Simulation summary

Calculations on RuCuAl2 (space group Amm2) with DFT (PBE) (remark: doubtful: it includes the strain energy of another functional's geometry) yield a formation energy of -0.51 eV atom⁻¹. Calculations on GeSi11 (space group Pmm2) with DFT (PBE) yield an a of 3.889 Å, a b lattice parameter of 11.67 Å, a c-axis length of 5.490 Å, a theoretical density of 2.542 g/cc and a mean nearest-neighbour distance of 2.374 Å. With DFT-LDA, we obtain for cubic AgBi3 (space group Pm-3m) an average DOS within approximately ±0.2 eV of the Fermi level of 0.761 states/eV per atom. With HSE06@PBE, we obtain for tetragonal LaLuGa2O6 (space group P4/mmm) a calculated Eg of 4.83 eV. With DFT (PBEsol), we obtain for RuNiSi2 (space group P21) an a of 4.557 Å, a b lattice parameter of 4.600 Å, a c-axis length of 4.558 Å, a theoretical density of 7.505 g/cc, a mean nearest-neighbour distance of 2.366 Å and a ∠(a, c) of the conventional cell of 90.01 deg. With DFT (PBE), we obtain for hexagonal WCrSe4 (space group P-6m2) a direction-averaged hole mass mh (harmonic mean) of 1.444 m0. Calculations on trigonal Ga5AlAs6 (space group P3m1) (+0.8% uniaxial strain along [1-100]) with DFT (PBE) (remark: doubtful: the gap is so narrow that the bands may be inverted) yield a me* of 0.02 m0. Calculations on trigonal CdMg3S2Se2 (space group P3m1) (at 8 GPa) with hybrid DFT (HSE06) yield a calculated Eg of 2.94 eV. Calculations on tetragonal KYCo2O6 (space group P4/mmm) with MACE-MPA-0 (machine-learned potential) yield an atomic volume of 11.0 Å³ per atom. With SevenNet-0 (machine-learned potential), we obtain for Sn3STe2 (space group P-3m1) an atomic volume of 30.0 Å³ per atom. Calculations on CuCo4AlSe8 (space group F-43m) (-0.5% uniaxial strain along [111]) with DFT (PBEsol) (remark: doubtful: the gap is so narrow that the bands may be inverted) yield a direction-averaged hole mass mh (harmonic mean) of 2.579 m0. Calculations on a free-standing 2D crystal of Ba5SnO6 (on the lattice of Pb5SnO6) with HSE06@PBE yield a calculated Eg of 0.93 eV. With PBE+D3(BJ), we obtain for monoclinic ScVAs3I3 (space group Pm) (+2.4% biaxial strain in the (001) plane) a longest V bond length in the first coordination shell of 3.074 Å and an out-of-plane strain ε⊥ for the (001) orientation of -2.239 %. With B3PW91, we obtain for zinc blende CdS (-1.5% biaxial strain in the (110) plane, other dimensions held) a calculated Eg (direct) of 2.385 eV. As measured, unstrained CdS (sphalerite, F-43m) has a band gap of 2.42 eV (298 K). With hybrid DFT (HSE06), we obtain for Pb5STe4 (space group I4/mmm) (+1.5% biaxial strain in the (001) plane) a calculated Eg of 0.99 eV. With DFT (PBE), we obtain for cubic RuCoAl2 (space group Fm-3m) (-0.8% uniaxial strain along [111]) an atomic volume of 12.6 Å³ per atom.